{"compound": "cubic perovskite PbTiO3", "system": "(100) surface plane, alternate slab termination", "method": "DFT (r2SCAN)", "surface energy γ [J m⁻²]": 0.9}